Calculated properties

Crystal  Symmetry  System  Theory  Average Mössbauer isomer shift (IS) referenced to InSb [mm/s]
HfCaSb2  R3m, #160  121Sb Mössbauer spectroscopy  r2SCAN+rVV10  1.25